Calculated properties

* TiPd4In3 (Pmmn): r2SCAN meta-GGA shear modulus 27 GPa, Young's modulus 77 GPa
* B2 FeCo (Pm-3m), (110) surface: r2SCAN+rVV10 work function 5.0 eV
* Sn4In8Zn3MoSb15Se (Cm, monoclinic): HSE06 hybrid DFT theoretical band gap 0.2 eV
* La2RuSn (Pnma): r2SCAN meta-GGA volume 29 Å³/atom
* Hf5Pb2B8 (R-3m): r2SCAN meta-GGA volume 13 Å³/atom
* GaNaO2 (Pnma, orthorhombic), Na vacancy defect (v_Na): the study of a defect (r2SCAN+rVV10, against HSE06's band edges, with one trapped carrier's self-interaction removed) defect's formation energy in mid-gap, under the growth that favours it 1.36 eV
* NbHfC2 (P4/nmm, tetragonal): r2SCAN meta-GGA density 10.36 g/cm³, energy above competing phases 20 meV/atom, cohesive energy 7.87 eV/atom, states at Fermi level 0.28 per eV per atom
* AgCaBaIO6 (Cm, monoclinic): HSE06 hybrid DFT theoretical least direct gap 3.88 eV, density 5.96 g/cm³
* Ni2Cu (Pmmn), (001) surface: r2SCAN meta-GGA adsorption energy of whole H2O in r2SCAN -0.47 eV
* corundum Ir2O3: HSE06 hybrid DFT energy of formation -0.4 eV/atom
* Sn2MoLu3La3 (P-62m, hexagonal), (10-10)-oriented surface: r2SCAN meta-GGA work function 2.8 eV
* Y11NaC6 (R-3m, rhombohedral): r2SCAN meta-GGA energy of formation -0.3 eV/atom